Computed values

| Crystal | Symmetry | Case | Method | Remark | Result |
|---|---|---|---|---|---|
| As4P3Br3 | - | sheet | MS2 | - | computed widest band gap in the vicinity of the Fermi level 1.173 eV; computed energy gap between occupied and unoccupied states 1.173 eV |
| Pb3ZrTi2O9 | No. 99 | - | B3LYP | - | computed widest band gap in the vicinity of the Fermi level 3.276 eV; computed energy gap between occupied and unoccupied states 3.276 eV |
| ordered InTe0.25Se0.25S0.5 | No. 156 | As incorporated on the Se sublattice (As_{Se}), on 1 of 4 sublattice sites | PBE+D3(BJ) | doubtful: the moment doesn't fit the electron count, so bands are partly filled on this k-mesh | computed widest band gap in the vicinity of the Fermi level 0.245 eV; computed energy gap between occupied and unoccupied states 0.000 eV |
| ScInSi2O7 | No. 5 | neutral In interstitial (In_{i}), 33-atom supercell | HSEsol | - | computed widest band gap in the vicinity of the Fermi level 1.969 eV; computed energy gap between occupied and unoccupied states 1.116 eV; net spin magnetic moment per cell 1 Bohr magnetons; largest local spin magnetic moment μ_spin 0.075 Bohr magnetons |